At the PBEsol on rescaled r2SCAN geometries (VASP) level, Be on Ga's site at the antiphase boundary on (110) in GaSb (space group F-43m) (charge -1) (remark: not checked against measurements) shows an E_seg at the site nearest the fault plane, negative for binding of 0.165 eV and a segregation energy at the lowest-energy site near the fault (negative = bound) of -0.013 eV.
At the r2SCAN+rVV10 on rescaled rev-vdW-DF2 geometries level, Cl in place of one Si atom in the top plane of the Si-terminated IrSi(011) surface (axes b < a < c, Cl relaxes off the site) (remark: the same calculation in rev-vdW-DF2 missed its lab check on pure metals; reference state: a whole plane shifted sideways, so it may depend on the slab's size) shows an E_seg (vs. equivalent site 4.5 Å deep, negative when this site is preferred) of -3.14 eV.
At the DFT (r2SCAN) level, substitutional Sn on the Mo site at the maximum of the generalized stacking fault energy (GSFE) curve for 1/2[11-1] slip on the (112) plane in molybdenum (Mo) (space group Im-3m) (remark: not checked against measurements) shows an E_seg at the site nearest the fault plane, negative for binding of -0.816 eV.
At the PBEsol on r2SCAN geometries level, Ta_Zr at the (0001) I2 stacking fault in zirconium (Zr) (space group P63/mmc) (remark: not checked against measurements) shows an E_seg at the site nearest the fault plane, negative for binding of -0.097 eV.